Simulation summary

Formula; Space group; System; Theory; Remark; Result
Ag2 Mg1; Immm; -; DFT (r2SCAN); -; lowest ω_opt(Γ) (< 0 if imaginary) 106.5 1/cm
FePt3B2; Fmm2; -; SevenNet-l3i5 (machine-learned potential); doubtful: it relaxed to a cell whose proportions differ from the given one's by over 8%; lowest ω_opt(Γ) (< 0 if imaginary) -84.55 1/cm
InGaAs2; P3m1; -; DFT (PBEsol); -; lowest ω_opt(Γ) (< 0 if imaginary) 43.25 1/cm
tin diselenide (SnSe2); -; two-dimensional structure, +1.5% equibiaxial in-plane strain; PET-OMAD-S (machine-learned potential); -; lowest ω_opt(Γ) (< 0 if imaginary) 108.6 1/cm
ordered CdS0.5Se0.5; P3m1; uniaxial [0001] strain of +0.5%; MACE-MPA-0+D3(BJ) (machine-learned potential); -; lowest ω_opt(Γ) (< 0 if imaginary) 33.39 1/cm
Ge2 S3 Sn1; Immm; -; DFT (PBE); -; lowest ω_opt(Γ) (< 0 if imaginary) -121.6 1/cm
Ba1 Cd2 Sb2; P-3m1; with the lattice vectors of BaCd2As2; DFT (PBEsol); -; lowest ω_opt(Γ) (< 0 if imaginary) 50.01 1/cm
PtMg2; Fm-3m; -; DFT (PBE); -; lowest ω_opt(Γ) (< 0 if imaginary) 192.4 1/cm
B1 Ga1 P2; R3m; (0001) biaxial strain, ε = -1.5%; DFT (r2SCAN); -; lowest ω_opt(Γ) (< 0 if imaginary) 138.3 1/cm
Ba2OI2; Ibam; -; DFT (r2SCAN); -; lowest ω_opt(Γ) (< 0 if imaginary) 47.67 1/cm
Ge2 Mg1 Mn1 N4; Cm; -; SevenNet-0 (machine-learned potential); -; lowest ω_opt(Γ) (< 0 if imaginary) -156.3 1/cm
LaScTa2O8; P2; -; DFT (PBE); -; lowest ω_opt(Γ) (< 0 if imaginary) 49.39 1/cm
Ga2CS; P3m1; +3.6% biaxial strain in the (10-10) plane; DFT (PBEsol); -; lowest ω_opt(Γ) (< 0 if imaginary) 97.60 1/cm
AuSn2; Fm-3m; -; DFT (PBEsol); -; lowest ω_opt(Γ) (< 0 if imaginary) 106.2 1/cm
Rb3 Sb1; Fm-3m; with the lattice vectors of SbK3; DFT (PBE); -; "lowest ω_opt(Γ) (< 0 if imaginary) 57.47 1/cm; optical anisotropy Δn (ne − no) 0.000"
TiSnS4; P-3m1; +1.6% biaxial strain in the (0001) plane; SevenNet-0+D3(BJ) (machine-learned potential); -; lowest ω_opt(Γ) (< 0 if imaginary) 28.05 1/cm